First-principles data

Formula	System	Method	Remark	Quadrupole coupling C_Q of ¹⁷O [MHz]	Field-gradient asymmetry η
InGaZnO4 in a low-density amorphous state at 4.75 g/cm³	O atom (bonded to 2 In and 1 Zn; 3.14 Å from the defect) at an O vacancy holding one H (charge +1; as H on metal; the missing O was bonded to 2 Ga and 1 Zn; nearest metals Zn at 2.0 Å, Ga at 2.5 Å, Ga at 3.3 Å, In at 3.6 Å and In at 3.7 Å)	r2SCAN	such values missed their lab check; a learned potential made the glass; includes a lasting rearrangement of the glass	6.03	0.60